First-principles data

Ba-La-Au compound Ba3LaAu4 (P4/mmm, #123) / HISS / N(E) within ~0.4 eV of EF 0.639 states/eV per atom
mercury zinc selenide Hg2ZnSe3 (P3m1, #156), P-for-Se substitution (P_Se) (next to 4 Hg), substituted fraction x = 1/12 / HSE06 / calculated largest Eg near the Fermi energy 0.301 eV / calculated energy gap between occupied and unoccupied states 0.000 eV
K2ZnO2 (Ibam) / HSE06 / calculated largest Eg near the Fermi energy 3.621 eV / calculated energy gap between occupied and unoccupied states 3.621 eV
Fe2Ir3RhPt3 (Cm) / HSE06 (remark: not the ground state; doubtful) / mean atomic volume 14 Å3/atom
RbGeSbBr6 (P312, #149), neutral Rb self-interstitial (Rb_i), 27-atom host supercell / HSE06 / total spin magnetic moment of the cell 1 μB
HfAlC2 (P4/mmm), (110) surface, 9.0 Å film / MGGAC / work function φ 4.5 eV
Ni2SnSb (Pmmn), (100) surface, 11.9 Å film / HSE06 (remark: doubtful: it includes the strain energy of another functional's geometry) / surface energy 1.3 J m⁻²
Y5Ir2, (001) film, about 7 Å thick, with Ru for the outermost Ir / r2SCAN / calculated VBM–CBM gap 0.0 eV
Ir-Zn-Al compound Ir2ZnAl, slab model of the (110) surface, thickness: approx. 13 Å / r2SCAN / calculated VBM–CBM gap 0.0 eV
Ba-Ir-In compound BaIr2In5 (Immm, #71), (1 0 0) surface plane, t_film = 4.3 Å / HSE06 / N(E) within ~0.2 eV of EF 0.369 states/eV per atom
strontium rhodium cobalt silicide SrRhCoSi2 (I-4m2, #119), (1 0 0) surface plane, t_film = 4.0 Å / HISS (remark: doubtful: it includes the strain energy of another functional's geometry) / surface energy 1.7 J m⁻²
CaAg6In6 (C2/m), neutral C interstitial, 26-atom cell / r2SCAN+SOC / N(E) within ~0.4 eV of EF 0.306 states/eV per atom
La6In2GaGe (F222) / OFR2 / N(E) within ~0.4 eV of EF 0.881 states/eV per atom
Cd5S4Se (I-4, #82), (1 0 0) surface plane, t_film = 9.3 Å / r2SCAN+rVV10 / E_vac − E_CBM 4.6 eV
Ge3Si5 (P2/m) / LDA / calculated largest Eg near the Fermi energy 0.388 eV / calculated energy gap between occupied and unoccupied states 0.388 eV
tantalum niobium carbide Ta4NbC4 (I4/m, #87), (0 0 1) surface plane, t_film = 4.4 Å / r2SCAN+SOC / work function φ 3.5 eV